With r2SCAN, we obtain for Sc10Zr5Ru10Ag9Si in I4 a shear modulus of 56 GPa and a Young's modulus of 146 GPa.

Calculations on the (201) surface of SrTa2O6 in Pnma (against: InP) with r2SCAN yield a semilocal ionisation energy of 6.48 eV and a semilocal electron affinity of 2.65 eV.

With r2SCAN, we obtain for Y2O2Te in Amm2 a shear modulus of 25 GPa and a Young's modulus of 69 GPa.

Calculations on Bi2O2S (bismuth oxysulfide) in I4/mmm with HSE06 yield a computed band gap of 1.55 eV.

With r2SCAN, we obtain for a neutral missing nitrogen atom in barium cadmium nitride Ba2CdN2 in I4/mmm a change of the net moment by a vacancy of 0.00 μB.

With r2SCAN, we obtain for intermetallic SrCu9Al4 (0001) in R-3m an adsorption energy of H by r2SCAN of -0.91 eV.

Calculations on Sc2Zr5GeS14 in P-1 with r2SCAN yield a computed least direct gap of 1.55 eV.

Calculations on KOH (potassium hydroxide) in P2_1/c with derived from HSE06, and from the study of self-trapping (r2SCAN, with the carrier's self-interaction removed), with any spin-orbit correction yield a computed band gap, with any spin-orbit shift, less the depth of the self-trapped hole's level of 2.36 eV.

Calculations on intermetallic Fe2WAl in Fm-3m with r2SCAN yield a computed band gap of 0.00 eV.

With r2SCANh, we obtain for Lu16W7ReO47N in P1 a volume of 11.9 Å³/atom.

With r2SCAN, we obtain for the cobalt aluminum telluride Co5AlTe2 in I4/mmm a bulk modulus of 31 GPa.

Calculations on CsScTe2 in R-3m with r2SCAN+rVV10 yield a mean surface energy of the equilibrium shape of 0.33 J/m², a flatness of the equilibrium shape of 1, an elongation of the equilibrium shape of 1.17 and a formation energy of a 5 nm particle of -1.378 eV per atom.

With r2SCAN, we obtain for a (001) slab of lanthanum titanium niobium nitride LaTi3NbN5 in Pmmn a work function of 1.80 eV.

With r2SCAN, we obtain for intermetallic NbPt (001) in P4/nmm a work function of 4.61 eV.

Calculations on intermetallic HfZn in R-3m with r2SCAN yield a shear modulus of 63 GPa and a Young's modulus of 160 GPa.

Calculations on AgInTeS in I2_12_12_1 with the study of doping limits (r2SCAN+rVV10, against HSE06's band edges) yield a n-type doping limit below the conduction-band bottom of 0.12 eV and a p-type doping limit above the valence-band top of 0.22 eV.

With r2SCAN, we obtain for Li2Ni2Ga2Ge in R3m a bulk modulus of 84 GPa.

With r2SCAN+rVV10, we obtain for TlTe2 in Pnnm a volume of 36.5 Å³/atom.

With r2SCAN, we obtain for the titanium aluminum silicide TiAl2Si in P4_2/mmc a density of 3.69 g/cm³, an energy above competing phases of 34 meV/atom, a cohesive energy of 4.54 eV/atom and a states at Fermi level of 0.29 per eV per atom.

With HSE06, we obtain for AgGaOS in P2_1/c a computed band gap of 1.92 eV.

With r2SCAN+rVV10, we obtain for C2H6ON2 in P2_1/c a net magnetic moment of 0.00 μB/atom.

With r2SCAN+rVV10, we obtain for ZrAs2O5 in P-1 a formation energy of -2.19 eV/atom.

Calculations on intermetallic Co4IrPt4 in Cmcm (double counting: fixed, kelvin: 600) with r2SCAN+DMFT at 600 K with a fixed double counting yield a magnetic ions' share of the states at the poorer edge of the gap by DMFT, taken as 0 if there is no gap or a wide band sets it of 0.00 %.

With r2SCAN, we obtain for the zinc beryllium sulfide ZnBeS2 in Cm a shear modulus of 49 GPa and a Young's modulus of 124 GPa.

With RPBE, we obtain for a (100) slab of rhodium iridium phosphide RhIrP in Fm-3m an adsorption energy of S by RPBE of -2.02 eV.

With r2SCAN+rVV10, we obtain for Sc4Se5S in F222 a shear modulus of 38 GPa and a Young's modulus of 93 GPa.

With r2SCAN+rVV10, we obtain for the cesium zinc vanadium selenide Cs3ZnVSe5 in C2/m (elements: metals) an energy of the cheapest swap of two unlike atoms of 0.78 eV.

With r2SCAN, we obtain for the rubidium indium tungsten oxide RbInW2O8 in C2/c a formation energy of -2.25 eV/atom.

Calculations on Ga3GeS4 in P3m1 with r2SCAN yield a bulk modulus of 22 GPa.

Calculations on a (10-13) slab of barium beryllium silicide BaBeSi in P6_3/mmc with r2SCAN+rVV10 yield a work function of 2.46 eV.

With r2SCAN+rVV10, we obtain for the actinium tungsten nitride AcWN3 in R3c a density of 11.19 g/cm³, an energy above competing phases of -105 meV/atom and a cohesive energy of 6.60 eV/atom.

With r2SCAN, we obtain for the (110) surface of FeCo5Al4 in P4/mmm a surface energy of 2.33 J/m2.